First-principles data

slab model of the orthorhombic Pca21 ZrO2 (001) surface (free-standing, 6 cation layers), c as polar axis, both surfaces NH-substituted (1 NH for 1 O per 27 Å² on each), P+ and P− faces as cut by r2SCAN+rVV10 (remark: not checked against measurements; the film left that phase as it relaxed, and what it became depends on the search) → mean bond length ⟨d⟩ between NH and its 2 cation neighbours on the face with negative bound charge 2.13 Å, average Bader charge of NH coordinated to 2 cations on the negatively polarized surface -1.17 e, mean bond distance from O to its 2 nearest-neighbor cations at the surface the polarization points away from 2.03 Å, mean Bader charge qB of oxygen with 2 cation neighbours at the negatively polarised face -1.29 e, mean bond distance from O to its 3 nearest-neighbor cations at the surface the polarization points away from 2.06 Å, mean Bader charge qB of oxygen with 3 cation neighbours at the negatively polarised face -1.29 e
slab model of the orthorhombic Pca21 Hf0.5Zr0.5O2 (100) surface (free-standing, 6 cation layers), polarization along c, alternating Hf and Zr planes, 1 O replaced by NH per 26 Å² cell on each surface by r2SCAN+rVV10 (remark: not checked against measurements) → average cation–NH bond length for 2-fold coordinated NH on the positive polar surface 2.11 Å, average Bader charge of NH coordinated to 2 cations on the positively polarized surface -1.16 e, mean bond length of oxygen with 2 cation neighbours on the positively polarised face 2.01 Å, ⟨q_Bader⟩ of O_2c at the positive polar surface -1.28 e, mean bond length of oxygen with 3 cation neighbours on the positively polarised face 2.07 Å, ⟨q_Bader⟩ of O_3c at the positive polar surface -1.31 e